the WPtAu (100) surface (P4/nmm, No. 129) (d_slab = 6.9 Å) was studied in HSE06 hybrid DFT, where its electron work function equals 4.80 eV.